First-principles data

DFT-r2SCAN predicts that VMn3Al2C2 in P63/mmc has an energy of formation of -0.27 eV/atom.

DFT-r2SCAN gives Sc2WN4 in Pnma an energy of formation of -1.45 eV/atom.

DFT-r2SCAN gives Mo3CrC3 in Amm2 an energy of formation of -0.01 eV/atom.

r2SCAN+rVV10 gives ZrTa2O7 in P21/c an energy of formation of -3.33 eV/atom.

DFT-r2SCAN gives Sr2BiAlO5 in Pc an energy of formation of -2.67 eV/atom.

r2SCAN+U predicts that ScCrF5 in P-1 has an energy of formation of -3.58 eV/atom.

DFT-r2SCAN predicts that Nb7C2 in Pmn2_1 has an energy of formation of -0.36 eV/atom.

DFT-r2SCAN gives Co3WN5 in P3m1 an energy of formation of -0.04 eV/atom.

DFT-r2SCAN gives FeRhAl2 in P4/mmm an energy of formation of -0.67 eV/atom.

r2SCAN+rVV10 predicts that YRuGaSb3 in P4/nmm has an energy of formation of -0.62 eV/atom.

DFT-r2SCAN predicts that MgIn2Ga in Cmce has an energy of formation of -0.07 eV/atom.

r2SCAN+rVV10 gives BaY2WTe6 in P2_1/m an energy of formation of -1.24 eV/atom.

r2SCAN+U+rVV10 gives NiZrSnO6 in P6_322 an energy of formation of -2.00 eV/atom.

r2SCAN+rVV10 predicts that AlPS4 in I222 has an energy of formation of -0.68 eV/atom.

r2SCAN+U+rVV10 gives (H3O)FeO(AsF6)2 in Pnma an energy of formation of -2.01 eV/atom.

r2SCAN+U gives Cs2BaFe12O20 in Fm-3 an energy of formation of -1.72 eV/atom.

r2SCAN+rVV10 predicts that CaAlC2 in C2/m has an energy of formation of -0.23 eV/atom.

DFT-r2SCAN predicts that K2NbAs2 in Ibam has an energy of formation of -0.66 eV/atom.

DFT-r2SCAN predicts that Eu3Dy2Si3 in P4/mbm has an energy of formation of -0.63 eV/atom.

r2SCAN+rVV10 gives Zn5CN2 in R-3m an energy of formation of 0.15 eV/atom.

r2SCAN+rVV10 gives Cu3As2 in C2/m an energy of formation of 0.04 eV/atom.

DFT-r2SCAN predicts that Cu3Si3B2 in P1 (nonmagnetic calculation) has an energy of formation of 0.06 eV/atom.

r2SCAN+rVV10 predicts that ScIrSbTe5 in P1 has an energy of formation of -0.53 eV/atom.

r2SCAN+U gives copper(I) ferrite in I-42d an energy of formation of -1.14 eV/atom. In the lab, CuFeO2 (R-3m) shows a formation enthalpy of -122.5 kcal/mol, or -1.328 eV/atom (298 K).